Calculated properties

formula; space group; system; method; remark; result
Ir2Al9; P21/c; -; DFT (r2SCAN); -; density of states within about 0.4 eV of the Fermi energy 0.205 states/eV per atom
TaCuS2; P63mc; Hf substituting for Ta, 1 in 8; DFT (PBE); -; density of states within about 0.4 eV of the Fermi energy 0.096 states/eV per atom
RuMo3Si8; Cmmm, no. 65; -; DFT (r2SCAN); -; density of states within about 0.4 eV of the Fermi energy 0.294 states/eV per atom
ordered Hf0.25Zr0.25Ti0.5Si; Pm, no. 6; As-for-Si substitution (site 3 of 4), dopant: As, 25%; DFT (r2SCAN); -; density of states within about 0.4 eV of the Fermi energy 0.442 states/eV per atom
ordered W0.875Mo0.125; P-4m2, no. 115; neutral antisite W on the Mo sublattice, 32 atoms per supercell; AM05; -; density of states within about 0.4 eV of the Fermi energy 0.461 states/eV per atom
ordered Sn0.25Si0.75; C2, no. 5; neutral Sn-site vacancy, 32 atoms per supercell; DFT (PBE); -; density of states within about 0.4 eV of the Fermi energy 0.222 states/eV per atom
Hf2ZrTi4N7; I4mm, no. 107; Cl-for-N substitution (site 5 of 7), dopant: Cl, 14.3%; DFT (PBEsol); -; density of states within about 0.4 eV of the Fermi energy 0.420 states/eV per atom
Fe3CoNi8; Pmmm, no. 47; -; WC; -; "density of states within about 0.4 eV of the Fermi energy 0.802 states/eV per atom; spin polarisation near the Fermi level -53.29 %; maximum atom-resolved spin moment 2.844 μB"
TaSi3C4; P3m1, no. 156; -; GFN1-xTB (tight binding); -; density of states within about 0.4 eV of the Fermi energy 0.312 states/eV per atom
PdTa2S3Te2Se; -; sheet; DFT (PBEsol); -; density of states within about 0.4 eV of the Fermi energy 0.255 states/eV per atom
Ti2CGe MAX phase; P63/mmc; V substituting for Ti, 1 in 16; DFT (PBEsol); -; density of states within about 0.4 eV of the Fermi energy 0.449 states/eV per atom
InGaPSb; R3m; Pb substituting for In, 1 in 7; DFT (PBE); -; density of states within about 0.4 eV of the Fermi energy 0.184 states/eV per atom
ordered Hf0.5Zr0.5C; R-3m, no. 166; -; revPBE; -; density of states within about 0.4 eV of the Fermi energy 0.151 states/eV per atom
ZrMoIr2Si2; Pmn21, no. 31; Pt-for-Ir substitution (site 1 of 2), substituted fraction x = 1/8; DFT (LDA); -; density of states within about 0.4 eV of the Fermi energy 0.538 states/eV per atom
CdSiCTe; P3m1; Al substituting for Si, 1 in 9; PBE+D3(BJ); -; density of states within about 0.4 eV of the Fermi energy 0.235 states/eV per atom
W3GaN; Pm-3m, no. 221; S-for-N substitution, dopant: S, 25%; DFT (PBEsol); -; density of states within about 0.4 eV of the Fermi energy 0.425 states/eV per atom
Si5C3; P3m1, no. 156; -; DFT (PBEsol); -; density of states within about 0.4 eV of the Fermi energy 0.180 states/eV per atom
La2H5; I41/amd; F substituting for H (14-fold site), 5% F; DFT (PBE); -; density of states within about 0.4 eV of the Fermi energy 0.183 states/eV per atom
AgAu; P4/mmm, no. 123; -; DFT (PBE); -; "density of states within about 0.4 eV of the Fermi energy 0.270 states/eV per atom; shear modulus (VRH average) 29.90 GPa; E_VRH 82.83 GPa"
Ru3IrO8; Pmmm, no. 47; N-for-O substitution (site 2 of 4), dopant: N, 6.25%; TPSS; -; density of states within about 0.4 eV of the Fermi energy 0.546 states/eV per atom
TaMoSe4; P-6m2, no. 187; I-for-Se substitution (next to 3 Mo), substituted fraction x = 1/16; PBE+D3(BJ); doubtful: the average over energy may be far from the value at the Fermi level itself, and can even change the other way; density of states within about 0.4 eV of the Fermi energy 0.397 states/eV per atom
LiPt7; Fm-3m, no. 225; -; DFT (PBEsol); -; density of states within about 0.4 eV of the Fermi energy 0.966 states/eV per atom
NiAs-type nickel(II) telluride; P63/mmc, no. 194; neutral H in an interstitial position, 32 atoms per supercell; DFT (r2SCAN); -; density of states within about 0.4 eV of the Fermi energy 0.564 states/eV per atom
FeNiB2; Amm2, no. 38; -; DFT (PBEsol); -; "density of states within about 0.4 eV of the Fermi energy 0.457 states/eV per atom; spin polarisation near the Fermi level -4.65 %; maximum atom-resolved spin moment 0.946 μB"